Calculated properties

Cu₆BaP₂ [P4/mmm] by r2SCAN+rVV10 → width of the hyperbolic range of photon energy 0.00 eV, chroma C* 8, lightness L* 73, redness a* -1, yellowness b* 8, least plasma energy over polarisations 3.90 eV
Zn₁₇Y₂ [R3̄m] by r²SCAN → width of the hyperbolic range of photon energy 0.00 eV, chroma C* 6, lightness L* 82, redness a* 1, yellowness b* -6, least plasma energy over polarisations 4.38 eV
PdHf₃N [Cmcm] by r2SCAN+rVV10 → width of the hyperbolic range of photon energy 0.00 eV, chroma C* 5, lightness L* 78, redness a* 0.00, yellowness b* 5, least plasma energy over polarisations 2.88 eV
Au₅K [P6/mmm] by r²SCAN → width of the hyperbolic range of photon energy 0.39 eV, chroma C* 7, lightness L* 78, redness a* -5, yellowness b* 4, least plasma energy over polarisations 4.90 eV